Simulation summary

formula & space group & system & method & remark & result & observed \\
\hline
tetragonal bismuthyl iodide & No. 129 & - & HSE06 & - & calculated smallest direct gap 2.63 eV & smallest direct gap 1.94 eV (298 K, optical absorption) \\
tetragonal AgCuZnBr$_4$ & No. 82 & - & r²SCAN & - & total magnetic moment per atom 0.0 μ_B/atom & - \\
O3-sodium cobalt oxide & No. 166 & - & r²SCAN+rVV10 & - & total magnetic moment per atom 0.0 μ_B/atom & - \\
TbNi2As2 & Pnma & (101) surface & r²SCAN & - & r2SCAN molecular adsorption energy of CH$_4$ -0.27 eV & - \\
monoclinic Al$_4$Hf$_3$S$_{12}$ & No. 12 & (001) surface plane & r²SCAN+rVV10 & - & surface energy σ 0.1 J/m^2 & - \\
sulvanite-type Cu$_3$NbTe$_4$ & - & - & r²SCAN with spin-orbit coupling & - & overall uniaxial spin fraction at the conduction band minimum in r²SCAN 33 %; valley splitting energy at the top of the valence band with the r2SCAN meta-GGA 0.000 meV & - \\
orthorhombic CsTaNbSe$_4$ & No. 25 & (010) surface plane & r²SCAN & - & surface energy σ 0.3 J/m^2 & - \\
DyBe2Si2 & I4/mmm & - & r²SCAN & - & mean atomic volume 15 Å3/atom & - \\
GaN: GaN with 2 Ga and 1 Mg added, in charge state +2, structure bff94b & - & - & r²SCAN & - & energy difference ΔE with respect to the starting configuration -0.32 eV & - \\
Au3Pd2Sm & P6/mmm, no. 191 & - & r²SCAN & - & heat of formation -0.6 eV per atom & - \\
tetragonal Gd$_3$O$_4$I & No. 119 & - & BEEF-vdW & the magnetic order is undecided & largest atomic magnetic moment 6.79 μ_B; saturation magnetization 0.49 T; energetic preference for ferromagnetism over the lowest-lying alternative ordering -5 meV per magnetic atom & - \\
fluorine (coordination number 3) next to Ge and La in the ZrO$_2$ host with μ(O) at −3.7 eV relative to its reference & - & - & VASP (PBEsol, Makov-Payne) & Fermi level 2 eV below the conduction edge & formation energy (E$_{form}$) 1.94 eV & - \\
monoclinic Li3InCl6 & C2/m & interstitial H & the study of a defect in HSE06 (on r²SCAN+rVV10's structures) & - & E$_C$ − E$_D$ (HSE06) 0.87 eV; defect acceptor ionization energy E$_A$ − E$_V$ calculated with HSE06 4.04 eV; HSE06-calculated depth ΔE of the deepest defect level from the closer of E$_c$ and E$_v$ 0.87 eV & - \\
WSe2, doped with 10^20.64 cm⁻³ Ta, grown at 900 °C with anion share 0.6 & - & - & HSE06 defect energies with mass action & - & base-10 logarithm of the hole concentration per cm³ 20.64; supersaturation Δμ -0.120 eV & - \\
orthorhombic strontium tetraborate & No. 31 & - & DD-r²SCANH with spin-orbit coupling & - & bandgap difference (lowest direct − fundamental, DD-r2SCANH) 0.36 eV & - \\
monoclinic Ca$_4$Cu$_3$Si$_3$ & No. 11 & - & r²SCAN & - & mean atomic volume 22 Å3/atom & - \\